DFT results

Mo6Nb (10-10) surface in R-3m by r2SCAN → surface energy γ 3.09 J/m^2